Crystal & Symmetry & Functional & Remark & Mixing energy relative to MgCu$_2$ and MgAg$_2$ in the Fd$\bar{3}$m structure [meV per atom] \\
\hline
MgCuAg & Imma & r2SCAN meta-GGA & doubtful: it includes the strain energy of another functional's geometry & 30.03 \\
Mg$_2$Cu$_3$Ag & R$\bar{3}$m & DFT-LDA & doubtful: the cell and its end members may not have kept one structure & 18.58 \\